Simulation summary

We ran r2SCAN+rVV10 on one NH3 molecule in SiO2 glass (lowest-energy interstitial site of one cell, centre 2.48 Å from the nearest pristine host atom, shortest contact with the host N···Si 2.03 Å, static configuration) (remark: a learned potential made the glass) and found that its net Bader charge on the molecule is 0.07 e, its largest bond distance within the molecule is 1.023 Å, its maximum atomic displacement of the glass is 0.46 Å and its glass deformation energy E_def is 1.17 eV.
We ran r2SCAN+rVV10 on one CH4 molecule in organosilicate glass (SiCOH) with CH3/Si = 2/3 (Si27C18O45H54 model) (static geometry at the minimum-energy site of one simulation cell, centre 2.85 Å from the closest atom of the guest-free glass, closest contact H···H = 2.64 Å) (remark: the glass is a bond-switching model) and found that its net Bader charge on the molecule is 0.01 e, its largest bond distance within the molecule is 1.092 Å, its maximum atomic displacement of the glass is 1.49 Å and its glass deformation energy E_def is 0.01 eV.
When one CO2 molecule in amorphous SiO2 with one OH group to six Si (modelled as Si36O75H6) (at one cell's lowest site, centred 2.85 Å from the nearest atom of the undisturbed glass, closest contact O to H 1.96 Å, at rest) is calculated with r2SCAN+rVV10 (remark: the glass is a bond-switching model), the net Bader charge on the molecule is -0.01 e, the largest bond distance within the molecule is 1.169 Å, the maximum atomic displacement of the glass is 0.80 Å and the glass deformation energy E_def is 0.06 eV.
When one CO2 molecule in organosilicate glass (SiCOH) with 25% of the bridging O atoms replaced by CH2 (Si32C16O48H32 supercell) (lowest-energy interstitial site of one cell, centre 2.76 Å from the nearest pristine host atom, shortest contact with the host O···H 2.62 Å, static configuration) is calculated with r2SCAN+rVV10 (remark: the glass is a bond-switching model), the net Bader charge on the molecule is -0.02 e, the largest bond distance within the molecule is 1.169 Å, the maximum atomic displacement of the glass is 0.14 Å and the glass deformation energy E_def is 0.03 eV.
We ran r2SCAN+rVV10 on one NH3 molecule in amorphous hydrogenated carbon (a-C:H) containing 36 at.% hydrogen (C96H54 model) (at one cell's bottleneck, in a ring of 17 C atoms, centred 1.54 Å from the nearest atom of the undisturbed glass, closest contact H to H 1.67 Å, at the transition state) (remark: the glass is a bond-switching model; for the intact gas, which may also react with the glass) and found that its net Bader charge on the molecule is -0.01 e, its largest bond distance within the molecule is 1.020 Å, its maximum atomic displacement of the glass is 0.73 Å and its glass deformation energy E_def is 0.80 eV.
When one triplet O2 molecule in Si22C22O33H66 model of organosilicate glass (SiCOH) with a methyl-to-silicon ratio of 1 (lowest-energy interstitial site of one cell, centre 2.47 Å from the nearest pristine host atom, shortest contact with the host O···H 2.75 Å, static configuration) is calculated with r2SCAN+rVV10 (remark: the glass is a bond-switching model; the search can miss sites where the gas takes an electron or reacts), the net Bader charge on the molecule is -0.02 e, the molecular spin moment ratio μ_mol/μ_free is 0.99, the intramolecular bond distance is 1.225 Å, the maximum atomic displacement of the glass is 1.71 Å and the glass deformation energy E_def is 0.02 eV.
We ran r2SCAN+rVV10 on one CO2 molecule in Si42C10O64 model of amorphous silicon oxycarbide containing 9 at.% carbon and no hydrogen (at one cell's bottleneck, in a ring of 10 Si, 1 C and 9 O atoms, centred 2.43 Å from the nearest atom of the undisturbed glass, closest contact C to O 2.52 Å, at the transition state) (remark: the glass is a bond-switching model; for the intact gas, which may also react with the glass) and found that its net Bader charge on the molecule is -0.03 e, its largest bond distance within the molecule is 1.169 Å, its maximum atomic displacement of the glass is 0.30 Å and its glass deformation energy E_def is 0.22 eV.
We ran r2SCAN+rVV10 on one NO molecule in Si40O40N18C10H14 model of amorphous SiOCN with 11 at.% hydrogen (at one cell's bottleneck, in a ring of 10 Si, 2 C, 2 N and 6 O atoms, centred 2.16 Å from the nearest atom of the undisturbed glass, closest contact N to O 2.30 Å, at the transition state) (remark: the glass is a bond-switching model; the search can miss sites where the gas takes an electron or reacts) and found that its net Bader charge on the molecule is -0.06 e, its molecular spin moment ratio μ_mol/μ_free is 0.95, its intramolecular bond distance is 1.166 Å, its maximum atomic displacement of the glass is 0.19 Å and its glass deformation energy E_def is 0.17 eV.
We ran r2SCAN+rVV10 on one NH3 molecule in hydrogenated amorphous silicon, with 10% H (modelled as H12Si108) (at one cell's lowest site, centred 2.58 Å from the nearest atom of the undisturbed glass, closest contact H to H 1.88 Å, at rest) (remark: a learned potential made the glass; bonds of the glass change) and found that its net Bader charge on the molecule is -0.01 e, its largest bond distance within the molecule is 1.030 Å, its maximum atomic displacement of the glass is 0.57 Å and its glass deformation energy E_def is 0.55 eV.